Computed values

Calculations on a perovskite KTaO3(211) slab with DFT-r2SCAN yield a surface energy of 1.1 J/m2. With DFT-r2SCAN, we obtain for a cubic Li2MgSi(110) slab (P-43m, cubic) a surface energy of 1.1 J/m2. With r2SCAN, quasi-harmonic to first order, we obtain for cubic YB12 (Fm-3m, cubic) a mean linear thermal expansion at 300 K by r2SCAN of 3.9 10⁻⁶/K, a mean linear thermal expansion from 300 to 1000 K by r2SCAN of 6.4 10⁻⁶/K, a mean Grüneisen parameter at 300 K by r2SCAN of 0.95 and a thermal pressure coefficient at 300 K by r2SCAN of 2.51 MPa/K. Measurements on it find a linear thermal expansion coefficient of 6.6 10⁻⁶/K (UB12 type, 298 to 873 K). Calculations on stannite Cu2ZnGeS4 (I-42m) (temperature: 300, mass of: Ge, mass: 118.7) with Boltzmann equation in r2SCAN, with Ge's mass set to 118.7 yield a mean lattice thermal conductivity at 300 K by the Boltzmann equation in r2SCAN, with one element's mass changed of 10.32 W/(m K), a lattice thermal conductivity in its best direction at 300 K by the Boltzmann equation in r2SCAN, with one element's mass changed of 10.67 W/(m K), a lattice thermal conductivity in its worst direction at 300 K by the Boltzmann equation in r2SCAN, with one element's mass changed of 9.62 W/(m K), a ratio of the best direction's lattice thermal conductivity to the worst's at 300 K by the Boltzmann equation in r2SCAN, with one element's mass changed of 1.11, a mean lattice thermal conductivity with one isotope of each element at 300 K by the Boltzmann equation in r2SCAN, with one element's mass changed of 10.48 W/(m K) and a mean width of the phonons, as a share of their frequency, at 300 K by the Boltzmann equation in r2SCAN, with one element's mass changed of 1.86 %. With DFT-r2SCAN, we obtain for Hf3SnO8 (P-1) a formation energy of -3.3 eV/atom. Calculations on monoclinic Co3Pd4 (C2/m, monoclinic) with DFT-r2SCAN yield a volume of 14 Å³/atom. Calculations on cubic MgSi23 (Pm-3n, cubic) with DFT-r2SCAN yield a bulk modulus of 81 GPa. With r2SCAN+rVV10, we obtain for an orthorhombic ordered Mg0.25Cd0.75S(230) slab (Pmn21, orthorhombic) a surface energy of 0.6 J/m2. With G0W0 from PBEsol, we obtain for monoclinic In4SbS8 (Cm, monoclinic) (start: PBEsol) a quasiparticle weight Z at the Fermi level by G0W0 from PBEsol of 0.65, a narrowing of the bands at the Fermi level by G0W0 from PBEsol of -38 % and an occupied bandwidth by G0W0 from PBEsol of 6.94 eV. With DFT-r2SCAN, we obtain for a triclinic Fe4Ni3(02-1) slab (P-1, triclinic) a surface energy of 2.3 J/m2. With r2SCAN+rVV10, we obtain for orthorhombic CsTeF5 (Pnma, orthorhombic) a density of 4.47 g/cm³, an energy above competing phases of -50 meV/atom and a cohesive energy of 3.73 eV/atom. Experiment gives it a density of 4.12 g/cm³ (orthorhombic, single crystal, measured density). With r2SCAN+rVV10, we obtain for the (015) surface of V5GaC2 (Immm) a work function of 3.9 eV. Calculations on monoclinic FeNbO4 (C2/m, monoclinic) with r2SCAN with the gap of HSE06, with independent particles yield a film's extinction coefficient k at 365 nm of 0.00 and a film's refractive index n at 365 nm of 2.44. With Boltzmann equation in the hybrid HSE06, we obtain for cubic CdIn2S4 (Fd-3m, cubic) (temperature: 300) a mean lattice thermal conductivity at 300 K by the Boltzmann equation in HSE06 of 5.80 W/(m K), a lattice thermal conductivity in its worst direction at 300 K by the Boltzmann equation in HSE06 of 5.80 W/(m K), a ratio of the best direction's lattice thermal conductivity to the worst's at 300 K by the Boltzmann equation in HSE06 of 1.00, a mean width of the phonons, as a share of their frequency, at 300 K by the Boltzmann equation in HSE06 of 2.59 % and a share of the lattice thermal conductivity that is tunnelling between modes at 300 K by the Boltzmann equation in HSE06 of 5.98 %. With DFT-r2SCAN, we obtain for orthorhombic Sc4BSe3 (Cmmm, orthorhombic) a width of the hyperbolic range of photon energy of 0.01 eV, a chroma C* of 6, a lightness L* of 62, a redness a* of 5, a yellowness b* of 2 and a least plasma energy over polarisations of 2.97 eV. Calculations on trigonal Fe3Co4Ge2 (P-3m1, trigonal) (j: 0.3, double counting: fixed, bands: r2scan, kelvin: 600) with r2SCAN+DMFT at 600 K with J = 0.3 eV and a fixed double counting, paramagnetic, with an assumed rate for phonons yield a paramagnet's resistivity at 600 K by DMFT of 88 μΩ cm.